[r²SCAN+U+rVV10] Ag2CoI4 (space group I-42m): magnetic moment per atom = 0.00 μB/atom